* slab model of the orthorhombic Pca21 ZrO2 (100) surface (free-standing, 6 cation layers), polar axis c, 1×2 cell, bare, doped with 2 Lu for Zr and 1 O vacancy per 51 Å² cell, dopants in the middle layers: r²SCAN+rVV10 (remark: not checked against measurements; the doped film is only metastable; includes a rearrangement of a face) Lu solution energy with bixbyite Lu2O3 as source and monoclinic ZrO2 as sink 0.581 eV per Lu, absolute difference in vacuum-level step between the doped and undoped films 0.29 eV